{"formula": "ordered La₂Se₂.₅S₀.₅", "sg": "Pm", "xc": "HSE06", "computed energy gap [eV]": 1.54}
{"formula": "CaLaMg₄As₄", "sg": "C2/m", "xc": "HSE06", "computed energy gap [eV]": 0.00}
{"formula": "W₈NbMo", "sg": "P1̄", "xc": "HSE12s+SOC", "computed energy gap [eV]": 0.00}
{"formula": "ScBiO₂I₂", "sg": "P4mm", "xc": "r²SCAN+rVV10", "computed energy gap [eV]": 2.44}
{"formula": "layered perovskite NaLaTiO₄", "xc": "PBEsol", "computed energy gap [eV]": 2.30}
{"formula": "CoAuAgIn₂", "sg": "P3m1", "xc": "HISS", "remark": "doubtful: the cell isn't fully relaxed", "computed energy gap [eV]": 0.00}
{"formula": "Pd3Si2", "sg": "R-3m", "case": "+2.4% biaxial strain in the (0001) plane", "xc": "HSE06", "computed energy gap [eV]": 0.00}
{"formula": "In4AlAs4Sb", "sg": "R3m", "xc": "r2SCAN", "computed energy gap [eV]": 0.00}
{"formula": "Cs₃ClBr₂", "sg": "P3̄m1", "xc": "HSE06", "computed energy gap [eV]": 5.55}
{"formula": "VIrPb", "sg": "F4̄3m", "xc": "HSE06", "computed energy gap [eV]": 1.32}
{"formula": "GdYO₂F₂", "sg": "C2/m", "xc": "HSE06", "computed energy gap [eV]": 6.40}
{"formula": "Zn5S2SeTe2", "sg": "Cm", "case": "+1% biaxial strain in the (001) plane", "xc": "HSE06", "computed energy gap [eV]": 1.96}
{"formula": "Mg6TaNbN6", "sg": "Amm2", "xc": "LDA+SOC", "computed energy gap [eV]": 0.00}
{"formula": "Mn₂OsSi", "sg": "Pmmm", "case": "-1.2% biaxial strain in the (100) plane", "xc": "PBEsol", "remark": "doubtful", "computed energy gap [eV]": 0.00}
{"formula": "La₂OS₂", "sg": "Ibam", "xc": "WC", "computed energy gap [eV]": 1.01}
{"formula": "In₆SbAs₅", "sg": "Cm", "xc": "HSE06", "remark": "doubtful", "computed energy gap [eV]": 0.30}
{"formula": "Ti3MoGe2", "sg": "P2/m", "xc": "HSE12s+SOC", "computed energy gap [eV]": 0.00}
{"formula": "Cu₃Ga", "sg": "I4/mmm", "xc": "LDA", "computed energy gap [eV]": 0.00}
{"formula": "Sr₄GeTeI₂", "sg": "P2/m", "case": "+3% uniaxial strain along [100]", "xc": "HISS", "computed energy gap [eV]": 0.76}
{"formula": "CaAu₂P", "sg": "Cm", "xc": "HISS", "computed energy gap [eV]": 0.00}
{"formula": "BaAg₂As₂", "sg": "I4/mmm", "case": "on the lattice of BaAg2Si2", "xc": "PBEsol", "computed energy gap [eV]": 0.00}
{"formula": "Lu₄SnC₂Bi", "sg": "P6̄m2", "xc": "HSEsol", "computed energy gap [eV]": 0.00}
{"formula": "Nb₃CON", "sg": "Imm2", "xc": "HISS", "computed energy gap [eV]": 0.00}
{"formula": "CaAg₂Te₂", "sg": "P3̄m1", "xc": "r²SCANh", "computed energy gap [eV]": 1.97}